Calculated properties

formula, symmetry, theory, states at the Fermi level [per eV per atom]
lanthanum nickel silver carbide (La2NiAgC), P4/mmm, r2SCAN, 0.82
Y3Au4Al2, C2/m, r2SCAN, 0.46
Rh2Al intermetallic, Cmcm, r2SCAN, 0.66
calcium gallium antimonide (Ca3Ga2Sb4), Pnnm, r²SCAN+rVV10, 0.015
HfMo intermetallic, Imma, r2SCAN, 0.83
AcPtSn2, Cmcm, r2SCAN, 0.38
Mg4Pd3Cu intermetallic, R-3m, r2SCAN, 0.33
Sc5Rh4Zn intermetallic, P4/mmm, r2SCAN, 0.34
MgNiAl intermetallic, Pnma, r2SCAN, 0.42
FeCo2 intermetallic, I4/mmm, r2SCAN, 0.62
CaCo2SiC, Cmcm, r2SCAN, 0.44
Ca2Cu15Zn2 intermetallic, R-3m, r2SCAN, 0.36
yttrium hafnium phosphide (Y3HfP4), Cmmm, r2SCAN, 0.19
iron aluminum boride (Fe10Al6B), P-31m, r2SCAN, 0.54
manganese scandium oxide (Mn2ScO6), P-31m, r²SCAN+U, 0.80
MgZn10Ga2, Fmmm, r2SCAN, 0.25
CaPd2Sn intermetallic, R-3m, r2SCAN, 0.46
lanthanum lead arsenide (La5Pb3As), P63/mcm, r2SCAN, 0.15
TiTa2Be9 intermetallic, R-3m, r2SCAN, 0.32
NbWMo2 intermetallic, F-43m, r2SCAN, 0.47
Ta3Nb6Rh intermetallic, P21/m, r2SCAN, 0.92
RuIrZnGa, F-43m, r2SCAN, 0.88
Nb4Al2CN, P-3m1, r2SCAN, 0.29
LaAu2ZnAl2 intermetallic, P-3m1, r2SCAN, 0.51
TiAuZnAl intermetallic, Pmmm, r2SCAN, 0.47
MgNiAl5, P4/mmm, r2SCAN, 0.31
zirconium palladium aluminum germanide (Zr3PdAl3Ge2), P-62m, r2SCAN, 0.56
C14 Laves phase YbMg2, -, r2SCAN, 0.93
lithium tantalum oxide (Li3Ta12O31), Pm, r2SCAN, 0.009
lithium plutonium nitride (LiPuN2), I41/amd, r2SCAN, 0.30
Y2Ir3Si, P63/mmc, r2SCAN, 0.56
barium chromium nitride (Ba2CrN3), Cmce, r2SCAN, 0.14